crystal; space group; method; result
ScNiZn; Cmcm, #63; r²SCAN; "Bader partial charge averaged over Sc sites 1.51 e; Bader partial charge averaged over Ni sites -1.19 e; Bader partial charge averaged over Zn sites -0.32 e"
CaMgAuIn; Cmc21, #36; r²SCAN; "Bader partial charge averaged over Ca sites 1.37 e; Bader partial charge averaged over Mg sites 1.40 e; Bader partial charge averaged over Au sites -2.10 e; Bader partial charge averaged over In sites -0.67 e"